At the DFT (r2SCAN) level, Ge substituted at the Ru position in non-crystalline Ru37Ta37N26 (mean over sites) (remark: not checked against measurements; a learned potential made the glass; only 2 sites gave a value) shows a substitution energy (against bulk Ge and bulk Ru) of -0.12 eV.

According to DFT (r2SCAN), Ge substituted at the W position in non-crystalline Ni55W45 (mean over sites) (remark: not checked against measurements; a learned potential made the glass; only 1 site gave a value) has a substitution energy (against bulk Ge and bulk W) of -0.09 eV.

According to rev-vdW-DF2, the Ir_Ti point defect 4.2 Å beneath the Al-terminated (110) surface of γ-TiAl (indices of the four-atom cell) (remark: this method missed its lab check on pure metals) has a substitution energy (Ir taken from solid Ir, Ti returned to solid Ti) of -0.48 eV.

At the DFT (r2SCAN) level, Bi substituted at the Ta position in non-crystalline Ru50Ta50 (mean over sites) (remark: not checked against measurements; a learned potential made the glass; only 2 sites gave a value) shows a substitution energy (against bulk Bi and bulk Ta) of 1.93 eV.

At the PBEsol on r2SCAN geometries level, Ga substituted at the Ni position in non-crystalline Ni60Nb40 (mean over sites) (remark: not checked against measurements; a learned potential made the glass; only 2 sites gave a value) shows a substitution energy (against bulk Ga and bulk Ni) of -0.11 eV.

At the r2SCAN+rVV10 on rescaled rev-vdW-DF2 geometries level, Ag in place of one Ti atom 0.6 Å below the Si/Ti-terminated C54-TiSi2(131) surface (axes a < b < c) (remark: the same calculation in rev-vdW-DF2 missed its lab check on pure metals) shows a substitution energy (Ag taken from solid Ag, Ti returned to solid Ti) of 2.46 eV and a segregation energy (from the like site 4.6 Å deep, negative if this site is favored) of -0.82 eV.

At the r2SCAN+rVV10 on rescaled rev-vdW-DF2 geometries level, a substitutional hydrogen impurity on a host site 3.9 Å below the stepped (10-15) face of ruthenium (H sits at the side of the vacancy, whose formation is included) (remark: the same calculation in rev-vdW-DF2 missed its lab check on pure metals) shows a substitution energy (H taken from gaseous ½ H2, Ru returned to solid Ru) of 2.54 eV.

According to RPBE on rescaled rev-vdW-DF2 geometries, substitutional Rh at the Mo site 0.6 Å below the Si-terminated Mo3Si(110) surface (remark: the same calculation in rev-vdW-DF2 missed its lab check on pure metals) has a substitution energy (Rh taken from solid Rh, Mo returned to solid Mo) of -0.29 eV and a segregation energy (from the like site 4.1 Å deep, negative if this site is favored) of -0.84 eV.

According to PBEsol on r2SCAN geometries, Pt substituted at the Ta position in non-crystalline Ta50N32O18 (mean over sites) (remark: not checked against measurements; a learned potential made the glass) has a substitution energy (against bulk Pt and bulk Ta) of 1.08 eV.

At the BEEF-vdW on rescaled rev-vdW-DF2 geometries level, WSi2(112) (tetragonal, Si termination) with Pd on one top-plane Si site (remark: the same calculation in rev-vdW-DF2 missed its lab check on pure metals; metastable, as the impurity lies lower away from the site) shows a substitution energy (Pd taken from solid Pd, Si returned to solid Si) of 0.02 eV and a segregation energy (from the like site 4.4 Å deep, negative if this site is favored) of -2.09 eV.

According to RPBE on rescaled rev-vdW-DF2 geometries, the Ir_Co defect 3.0 Å beneath the Co/Si-terminated (100) surface of CoSi (remark: the same calculation in rev-vdW-DF2 missed its lab check on pure metals; the clean slab may be magnetic) has a substitution energy (Ir taken from solid Ir, Co returned to ferromagnetic solid Co) of 0.09 eV.

At the RPBE on r2SCAN geometries level, Hf substituted at the Ti position in non-crystalline Ti35Al15N50 (mean over sites) (remark: not checked against measurements; a learned potential made the glass) shows a substitution energy (against bulk Hf and bulk Ti) of 0.03 eV.

According to PBEsol on r2SCAN geometries, In substituted at the Zr position in non-crystalline Zr41Si11N48 (mean over sites) (remark: not checked against measurements; a learned potential made the glass) has a substitution energy (against bulk In and bulk Zr) of 4.15 eV.

At the r2SCAN+rVV10 on rescaled rev-vdW-DF2 geometries level, substitutional Sc on one Al site 2.3 Å below the Al-terminated θ-CuAl2(001) surface (remark: the same calculation in rev-vdW-DF2 missed its lab check on pure metals) shows a substitution energy (Sc taken from solid Sc, Al returned to solid Al) of -0.59 eV and a segregation energy (from the like site 4.7 Å deep, negative if this site is favored) of 0.23 eV.

At the rev-vdW-DF2 level, substitutional As at the Ti site 0.4 Å below the Si/Ti-terminated TiSi(210) surface (axes b < c < a) (remark: this method missed its lab check on pure metals) shows a substitution energy (As taken from gaseous AsH3 minus 3/2 H2, Ti returned to solid Ti) of 1.05 eV and a segregation energy (from the like site 5.1 Å deep, negative if this site is favored) of -1.99 eV.

According to DFT (r2SCAN), B substituted at the Ru position in non-crystalline Ru72B28 (mean over sites) (remark: not checked against measurements; a learned potential made the glass) has a substitution energy (against bulk B and bulk Ru) of 0.53 eV.

According to DFT (r2SCAN), Li substituted at the W position in non-crystalline W64B20N16 (mean over sites) (remark: not checked against measurements; a learned potential made the glass) has a substitution energy (against bulk Li and bulk W) of 0.40 eV.

At the DFT (r2SCAN) level, V substituted at the Ta position in non-crystalline Cu50Ta50 (mean over sites) (remark: not checked against measurements; a learned potential made the glass; only 2 sites gave a value) shows a substitution energy (against bulk V and bulk Ta) of 0.08 eV.

At the r2SCAN+rVV10 on rescaled rev-vdW-DF2 geometries level, a single zirconium solute atom on a substitutional site 3.6 Å below the (100) surface of copper (remark: the same calculation in rev-vdW-DF2 missed its lab check on pure metals) shows a substitution energy (Zr taken from solid Zr, Cu returned to solid Cu) of 0.62 eV and a segregation energy (from the like site 5.4 Å deep, negative if this site is favored) of 0.11 eV.

At the BEEF-vdW on rescaled rev-vdW-DF2 geometries level, Zr in place of one Si atom 5.4 Å below the Sc-terminated ScSi(010) surface (axes c < a < b) (remark: the same calculation in rev-vdW-DF2 missed its lab check on pure metals; run without spin, though it may be magnetic) shows a substitution energy (Zr taken from solid Zr, Si returned to solid Si) of 3.67 eV.

According to BEEF-vdW on rescaled rev-vdW-DF2 geometries, substitutional Rh at a top-layer Si site of the Si-terminated TaSi2(10-12) surface (Rh relaxes off the site) (remark: the same calculation in rev-vdW-DF2 missed its lab check on pure metals) has a substitution energy (Rh taken from solid Rh, Si returned to solid Si) of 0.97 eV and a segregation energy (from the like site 4.2 Å deep, negative if this site is favored) of -0.20 eV.

According to rev-vdW-DF2, Mg_Al in NiAl(100) (Al termination, depth 2.9 Å) (remark: this method missed its lab check on pure metals; the clean slab may be magnetic) has a substitution energy (Mg taken from solid Mg, Al returned to solid Al) of 0.67 eV.

According to RPBE on r2SCAN geometries, Ga on Cu's site in amorphous Cu50Ta50 (mean over sites) (remark: not checked against measurements; a learned potential made the glass; only 2 sites gave a value) has a substitution energy (against bulk Ga and bulk Cu) of -0.48 eV.

According to RPBE on rescaled rev-vdW-DF2 geometries, Ir_Si in δ-Ni2Si(100) (Ni termination, depth 0.6 Å) (axes b < a < c) (remark: the same calculation in rev-vdW-DF2 missed its lab check on pure metals; the clean slab may be magnetic) has a substitution energy (Ir taken from solid Ir, Si returned to solid Si) of 2.22 eV.

At the rev-vdW-DF2 level, Mg in place of one Rh atom in the top plane of the stepped Rh(211) surface (remark: this method missed its lab check on pure metals) shows a substitution energy (Mg taken from solid Mg, Rh returned to solid Rh) of -1.86 eV and a segregation energy (from the like site 4.5 Å deep, negative if this site is favored) of -1.27 eV.

At the rev-vdW-DF2 level, the Ni/Si-terminated NiSi(010) slab with Pd substituted for one of its top-layer Si atoms (axes b < a < c) (remark: this method missed its lab check on pure metals) shows a substitution energy (Pd taken from solid Pd, Si returned to solid Si) of 0.51 eV and a segregation energy (from the like site 5.0 Å deep, negative if this site is favored) of -0.94 eV.

According to RPBE on rescaled rev-vdW-DF2 geometries, S in place of one Zr atom 4.6 Å below the Si-terminated ZrSi2(021) surface (axes c < a < b, S relaxes off the site) (remark: the same calculation in rev-vdW-DF2 missed its lab check on pure metals) has a substitution energy (S taken from gaseous H2S minus H2, Zr returned to solid Zr) of 4.37 eV.

According to DFT (r2SCAN), In substituted at the Ta position in non-crystalline Ta50N32O18 (mean over sites) (remark: not checked against measurements; a learned potential made the glass) has a substitution energy (against bulk In and bulk Ta) of 2.39 eV.

According to RPBE on rescaled rev-vdW-DF2 geometries, Ir-for-Si substitution at one site in the top plane of the Si-terminated hexagonal MoSi2(10-11) surface (remark: the same calculation in rev-vdW-DF2 missed its lab check on pure metals; metastable, as a structure with a displaced host atom lies lower) has a substitution energy (Ir taken from solid Ir, Si returned to solid Si) of 1.23 eV and a segregation energy (from the like site 4.5 Å deep, negative if this site is favored) of -0.48 eV.

At the BEEF-vdW on rescaled rev-vdW-DF2 geometries level, substitutional Hf at the Ru site 2.1 Å below the Al/Ru-terminated RuAl(110) surface (remark: the same calculation in rev-vdW-DF2 missed its lab check on pure metals) shows a substitution energy (Hf taken from solid Hf, Ru returned to solid Ru) of -0.60 eV and a segregation energy (from the like site 4.2 Å deep, negative if this site is favored) of -0.85 eV.

According to PBEsol on r2SCAN geometries, Hf substituted at the Ta position in non-crystalline Ta40W35Si25 (mean over sites) (remark: not checked against measurements; a learned potential made the glass; only 2 sites gave a value) has a substitution energy (against bulk Hf and bulk Ta) of -0.10 eV.